First-principles data

## As<sub>2</sub>Ga<sub>6</sub>P<sub>3</sub>Sb (#156), Fe<sub>Ga</sub> (next to 3 As and 1 P), 5.56% Fe doping
PBE results
remark: doubtful: the moment doesn't fit the electron count, so bands are partly filled on this k-mesh
net spin magnetisation per cell: 4.113 μB
largest atomic spin magnetic moment: 3.062 μB

## KLaO<sub>2</sub> (#166), Cr<sub>La</sub>, 1 out of 7
PW91 results
net spin magnetisation per cell: 3 μB
largest atomic spin magnetic moment: 2.676 μB

## strontium cerium oxide (#156), Sc<sub>Sr</sub>, 1 out of 6
PBE results
net spin magnetisation per cell: 1 μB
largest atomic spin magnetic moment: 0.256 μB

## indium monoantimonide (#36), Ti<sub>In</sub>, doped with 12.5% titanium and biaxially strained by +3.6% in the (11-20) plane
HSE06 results
net spin magnetisation per cell: 1 μB
largest atomic spin magnetic moment: 0.984 μB

## Al<sub>2</sub>As<sub>4</sub>Ga<sub>3</sub>Sb (#8), V<sub>Al</sub><sup>×</sup> (next to 4 As), 30-atom supercell
r2SCAN results
remark: doubtful: the moment doesn't fit the electron count, so bands are partly filled on this k-mesh
net spin magnetisation per cell: 0.556 μB
largest atomic spin magnetic moment: 0.119 μB

## orthorhombic dicalcium silicide, V<sub>Ca</sub><sup>×</sup> (3-fold site), 24-atom supercell
r2SCAN results
remark: doubtful: the moment doesn't fit the electron count, so bands are partly filled on this k-mesh
net spin magnetisation per cell: 1.778 μB
largest atomic spin magnetic moment: 0.249 μB

## germanium(IV) selenide (#122), Cl<sub>Se</sub>, 1 out of 16
RPBE results
net spin magnetisation per cell: 1 μB
largest atomic spin magnetic moment: 0.117 μB

## 2H-moly disulfide (#194), Re<sub>Mo</sub>, 1 out of 8
rSCAN results
remark: doubtful
net spin magnetisation per cell: 0.249 μB
largest atomic spin magnetic moment: 0.118 μB

## ordered WS<sub>1.25</sub>Se<sub>0.75</sub> (#156), Nb<sub>W</sub> (site 4 of 4), 1 out of 12
PBE+D3(BJ) results
remark: doubtful
net spin magnetisation per cell: 0.202 μB
largest atomic spin magnetic moment: 0.037 μB

## ordered Ge<sub>1.5</sub>Si<sub>1.5</sub>N<sub>4</sub> (#174), Al<sub>Ge</sub>, 1 out of 6
PBEsol results
remark: doubtful: the moment doesn't fit the electron count, so bands are partly filled on this k-mesh
net spin magnetisation per cell: 0.851 μB
largest atomic spin magnetic moment: 0.176 μB

## ordered Ga<sub>0.5</sub>Al<sub>1.5</sub>O<sub>3</sub> (#146), Sn<sub>Ga</sub>, 1 out of 4
PW91 results
net spin magnetisation per cell: 0.926 μB
largest atomic spin magnetic moment: 0.256 μB

## CuAu-ordered Al<sub>0.5</sub>Ga<sub>0.5</sub>N, Si<sub>N</sub>, 1 out of 16
PW91 results
net spin magnetisation per cell: 1 μB
largest atomic spin magnetic moment: 0.200 μB

## AlGa<sub>2</sub>InN<sub>6</sub>Y<sub>2</sub> (#1), V<sub>N</sub><sup>×</sup> (site 4 of 6), 36-atom supercell
PBE results
net spin magnetisation per cell: 1 μB
largest atomic spin magnetic moment: 0.070 μB

## HLi<sub>4</sub>P (#15), V<sub>Li</sub><sup>×</sup>, 24-atom supercell
LDA results
remark: doubtful
net spin magnetisation per cell: 0.496 μB
largest atomic spin magnetic moment: 0.091 μB

## cubic CaZrO3 (Pm-3m), Nb substituting for Zr, 25% Nb
HSE06 results
remark: doubtful
net spin magnetisation per cell: 0.250 μB
largest atomic spin magnetic moment: 0.159 μB

## AlAs<sub>6</sub>Ga<sub>5</sub> (#146), O<sub>As</sub> (site 4 of 4), 1 out of 12
PBEsol results
remark: doubtful: the moment doesn't fit the electron count, so bands are partly filled on this k-mesh
net spin magnetisation per cell: 0.761 μB
largest atomic spin magnetic moment: 0.144 μB